Computed values

Crystal	Symmetry	Method	Remark	Result	observed
NdAsSe	P21/m	DFT-HSE06	4f levels left out	calculated E_g^dir 0.22 eV	-
BaIn4Se7	Pmn21	DFT-HSE06	-	calculated E_g^dir 2.12 eV	-
YTa3O6	P-62m	DFT-HSE06	-	calculated E_g^dir 2.59 eV	-
gamma′-GaSe	R-3m	DFT-HSE06	-	calculated E_g^dir 2.14 eV; crystal density 4.42 g/cm3; E_hull (compound itself excluded from the hull) -93 meV/atom	GaSe (hexagonal, layered): density = 5.03 g/cm³; GaSe (phase not stated): smallest direct gap = 2.0 eV (single crystal, 298 K, E0 reflection peak at zone centre, same for both polarizations)
CsGaP	Immm, #71	DFT-HSE06	-	calculated E_g^dir 0.55 eV	-
BaPbTi2O6	P3m1, #156	r²SCANh	-	calculated E_g^dir 3.54 eV; calculated E_g^SOC 3.31 eV; crystal density 6.86 g/cm3; E_hull (compound itself excluded from the hull) 27 meV/atom	-
TlPbZrTaO6	Aem2, #39	DFT-HSE06	-	calculated E_g^dir 3.42 eV; crystal density 9.33 g/cm3	-
Na4CaBi2	R-3m, #166	HSE06+D3	-	calculated E_g^dir 0.65 eV; crystal density 4.75 g/cm3; E_hull (compound itself excluded from the hull) 44 meV/atom	-
Hg3MoO6	Ia-3, #206	r²SCAN+U	-	calculated E_g^dir 1.65 eV; calculated E_g^SOC 1.60 eV	-
Al4AsP3	Amm2, #38	DFT-HSE06	-	calculated E_g^dir 2.11 eV	-
Cs3K2SnP3	P21/c, #14	DFT-HSE06	-	calculated E_g^dir 1.65 eV	-
Tm15H4O15F11	P3m1, #156	DFT-HSE06	4f levels left out	calculated E_g^dir 5.22 eV; calculated E_g^SOC 4.29 eV	-